Simulation summary

crystal & system & functional & remark & result \\
\hline
wurtzite-type ZnS with magnesium substituted on 4.17% of the cation sites & zero stress, one Zn₄₆Mg₂S₄₈ special quasirandom structure (SQS) & r2SCAN+rVV10 & not checked against measurements & unit-cell parameter a 3.800 Å; lattice constant c 6.236 Å \\
a-Ga-Zn-O (cation ratio Ga:Zn = 1:1) & O atom (bonded to 2 Ga and 1 Zn at 1.87 to 1.92 Å), sample 7, generated by quenching, no defect introduced & r2SCAN with semicore states & such values missed their lab check; a learned potential made the glass & ¹⁷O QCC (C_Q) 4.60 MHz \\
an intermediate of the gas-phase ligand exchange CuI + TiCl4 → CuCl + TiCl3I & singlet, with both the old and the new bonds & PW6B95-D3(BJ)//ωB97X-D3(BJ) & not checked against measurements & H − H(separated reactants) at 298 K -55.0 kJ/mol \\
antimonselite (diantimony triselenide) & Pt interstitial (Ptᵢ) & r2SCAN+rVV10 with HSE06 band edges & a lower state may be missing; spin-orbit coupling matters here, and is left out; less sure for a partly filled d or f shell & transition level ε(2+/4+) measured from the VBM 0.56 eV; transition level ε(2+/4+) measured down from the CBM 0.85 eV; transition level ε(0/2+) measured from the VBM 0.57 eV; transition level ε(0/2+) measured down from the CBM 0.84 eV; transition level ε(2-/0) measured from the VBM 0.86 eV; transition level ε(2-/0) measured down from the CBM 0.55 eV \\
gas-phase dissociative electron attachment e⁻ + As(NEtMe)2(OH) → As(NEtMe)(OH)⁻ + NEtMe & - & ωB97M-V//ωB97X-D3(BJ) & not checked against measurements & thermochemical threshold at 0 K 1.67 eV \\
aqueous OH⁻ etching of the Si-O bond of Si(OH)₃-OH & 2 additional explicit water molecules, 1 M etchant, associative mechanism & ωB97M-V/C-PCM//B3LYP-D4 & this method missed its lab check & Gibbs energy of activation at 25 °C taken as the largest increase from the reactants or any preceding minimum 44.0 kJ/mol; log10 of the Eyring rate constant per bond (s⁻¹) at 25 °C and 1 M etchant 5.1 \\
amorphous In-Ga-Zn oxide (In:Ga:Zn = 1:2:1) & O atom (bonded to 1 In, 1 Ga and 2 Zn; 2.76 Å from the defect) at an O vacancy holding one H (charge +1; as H on metal; the missing O was bonded to 2 In and 1 Ga; nearest metals Ga at 1.9 Å, In at 2.3 Å, In at 2.3 Å, Zn at 3.0 Å and In at 3.7 Å) & HSE06 on r2SCAN geometries & such values missed their lab check; a learned potential made the glass & ¹⁷O QCC (C_Q) 3.86 MHz \\
Mg at the Σ9 symmetric tilt GB in fcc Rh with boundary plane (221) and tilt axis [11̄0] & taking the place of rhodium atoms, 2.31 solute atoms per square nanometre & LAK + Landauer transport & the same calculation in r2SCAN missed its lab check on pure metals' clean boundaries; may not be converged & increase in resistance-area product over the clean boundary 0.11 fΩ m²; AR 0.507 fΩ m²; average probability of electron reflection 53.5 %; area-normalized Landauer conductance 1.057 ×10¹⁵ S/m² \\
water-induced Si–C bond rupture facilitated by aqueous NH₃ in the organosilicate low-k model compound Si(OSiH₃)₂(OH)-CH₃ & 3 additional explicit water molecules, 1 M etchant, associative mechanism & LC-ωPBE-D3(BJ)/SMD//B3LYP-D4 & this method missed its lab check & Gibbs energy of activation at 25 °C taken as the largest increase from the reactants or any preceding minimum 168.9 kJ/mol; log10 of the Eyring rate constant per bond (s⁻¹) at 25 °C and 1 M etchant -16.8 \\
non-polar orthorhombic (Pbcn) HfO₂ with Sr on 3.12% of the cation sites, compensating vacancies on 1.56% of the O sites and uncompensated vacancies on 1.56% of the O sites & zero stress, one Hf₃₁SrO₆₂ special quasirandom structure (SQS) & r2SCAN+rVV10 & - & effective coordination number around Sr 5.8; average bond length lav of Sr 2.451 Å; effective coordination number around Hf 5.7; average bond length lav of Hf 2.077 Å; effective coordination number around O 2.9; average bond length lav of O 2.079 Å \\
Hf₀.₅Zr₀.₅O₂ (polar orthorhombic Pca2₁) doped with Lu on 6.25% of the cation sublattice and charge-balanced by vacancies on 1.56% of O sites & uniform switching with polar-spacer interchange, (111) film, ε_biax = +2%, one quasirandom Hf₁₅Zr₁₅Lu₂O₆₃ cell & LDA & the same calculation in r2SCAN+rVV10 missed its lab check; real films switch at far lower fields & theoretical intrinsic coercivity from the steepest slope of the polarization-reversal path, forward 7.5 MV/cm; theoretical intrinsic coercivity from the steepest slope of the polarization-reversal path, backward 6.5 MV/cm \\
uncovered (111) face of copper & surface Cu atom (bonded to 9 Cu, and to O of the adsorbate; 0.1 Å above the adsorbate-free surface's top heavy atom; one of 4 alike) beside intact adsorbed Sn(OMe)4, adsorbate coverage of 1.14 per nm² & PBEsol ΔSCF on r2SCAN+rVV10 geometries & its lab check passed, but had no case like this; partly dissociated, with a bond stretched by over 18% & Cu 2p3/2 binding energy (referenced to the Fermi level, calibrated to one measured line) 932.41 eV; ΔBE(Cu 2p3/2) vs. the substrate peak -0.40 eV \\
aniline adsorbed on bare tetragonal SrTiO3(001), SrO-ended & coverage 0.83 × 10¹⁴ cm⁻², molecular state & RPBE-D3//r2SCAN+rVV10 & the real surface's reconstruction is left out & adsorption energy, defined as E(adsorbate/surface) − E(surface) − E(free adsorbate) -0.89 eV \\
monolayer MoS2, with one top S in 16 missing & reaction WF6 → WF5* + F* (dissociative adsorption), surface cell area 1.40 nm² & HSE06-D3(BJ)//r2SCAN+rVV10 & not checked against measurements & E_ads of the unreacted molecule (negative = bound) -0.51 eV; E(product) − E(separated reactants) -0.19 eV \\
the aqueous cleavage of the Si-O bond of SiF3-OAl(OH)2(H2O) (a cluster model of a silicate of Al) by HF with H3O⁺ & 3 further explicit waters, etchant at 1 mol/L, its parts already together, associative path & LC-ωPBE-D3(BJ)/SMD//B3LYP-D4 & this method missed its lab check; the metal has fewer neighbors than in many solids, so may react far more easily than its film; the metal may hold too few waters; forms with a further bridge, which can be much lower, were left out & Gibbs energy of activation at 25 °C taken as the largest increase from the reactants or any preceding minimum 51.4 kJ/mol; base-10 logarithm of the per-bond Eyring rate in s⁻¹ at 25 °C and a pre-associated etchant concentration of 1 mol L⁻¹ 3.8 \\
gas-phase dissociative ionization e⁻ + SeCl(OSiMe3) → SeCl + OSiMe3⁺ (rearranged) + 2 e⁻ & - & CCSD(T)//ωB97X-D3(BJ) & not checked against measurements & thermochemical threshold at 0 K 8.94 eV \\